compound; symmetry; case; method; remark; result
non-crystalline In-Ga oxide of metal composition In:Ga = 3:1; -; "O atom (neighbours In at 2.06 Å (which has 5 O), In at 2.14 Å (5 O), In at 2.36 Å (6 O), In at 2.42 Å (6 O); 3.62 Å from the defect) at an O vacancy (charge +2; the missing O was bonded to 4 In; nearest metals In at 2.1 Å, In at 2.2 Å, In at 2.4 Å, In at 2.6 Å and In at 3.5 Å)"; LAK ΔSCF on r2SCAN geometries; "not checked against measurements; a learned potential made the glass; the structure isn't a minimum in HSE06; without the cell's charged background, about 0.2 eV higher per unit of positive charge"; O 1s chemical shift in binding energy, referenced to the average of all O sites in the defect-free film 0.23 eV
monoclinic HfO2; -; Y replacing Hf neighboring F replacing O, charge -1, spin 1/2, on the O site with 3 Hf at a mean 2.08 Å, about C1 symmetry, nucleus: O with 4 Hf at 2.12 to 2.29 Å, 2.12 Å from the atom with the most spin; HSE; -; "principal component of A(¹⁷O) with the smallest absolute value 2.18 MHz; ¹⁷O HFC principal value Aii (second largest in magnitude) 3.49 MHz; oxygen-17 hyperfine interaction tensor eigenvalue farthest from zero -18.6 MHz; A_iso^core(¹⁷O) 4.18 MHz"
zinc-blende GaAs; F-43m; interstitial Ru, net spin 1 μB at charge +1 and 2 μB at charge 0; DD-r2SCAN; such values missed their lab check; free-to-bound emission linewidth at 0 K (electron capture in charge state +1) 0.11 eV
clean Mo(110); -; band of the symmetric C-H stretch of CH3 bonded to Al (one mode per cell) at the reacting site after the step AlMe2(OiPr) → AlMe(OiPr)* + Me*, simulation cell of 1.1 nm²; GGA-PBEsol; "not checked against measurements; the product may have lower forms"; infrared intensity I⊥ (per cell, field perpendicular to the surface plane) 5.2 km/mol
hexagonal GaN; -; Mg replacing Ga neighboring Cd replacing Ga, charge 0, spin 1, about Cs symmetry, nucleus: Ga with 4 N at 1.92 to 1.95 Å, 3.82 Å from the atom with the most spin, mean of 2 alike; r2SCAN on HSE06 geometries; -; "nuclear quadrupole coupling constant (NQCC) of gallium-69 -5.41 MHz; site spin magnetisation (Voronoi-cell integration) 0.000 electrons"
low quartz (SiO2); -; H interstitial neighboring an O-site vacancy, total spin moment of 0 μB in the +1 charge state and 1 μB in the 0 charge state; DD-r2SCAN; "one charge is never the lowest (negative U); one vibration describes it poorly; from an extrapolated curve; such barriers missed their lab check, and real ones can be far lower"; "Eb,n (classical, CC diagram, q = +1 before capture) 0.03 eV; Marcus activation energy for electron capture by the defect in charge state +1 0.00 eV"
Ir; Fm-3m; W impurity on the (111) surface, unreconstructed stepped (332) surface, 12.5 Å wide terraces, close-packed B steps with triangular microfacets, one first-layer Ir at the step bottom replaced by W every 8.1 Å along the step; RPBE on rescaled PBEsol geometries; -; local magnetic moment on W 0.0 Bohr magnetons
fluorine diffusion from below toward the Rh(100) surface; -; most weakly bound atom of a 10.4 atoms/nm² F adlayer (6 per cell), the rest remaining adsorbed, from its most stable site at a depth of 2.15–4.3 Å to its most stable subsurface site within 2.15 Å of the surface; r2SCAN+rVV10 on rescaled rev-vdW-DF2 geometries; "not checked against measurements; the saddle leads to a state with a displaced host atom; the saddle leads to a state with another adatom moved; not the effective barrier, as the route passes a lower minimum that would trap the atom"; saddle-point energy relative to the initial site, ZPE not included 0.55 eV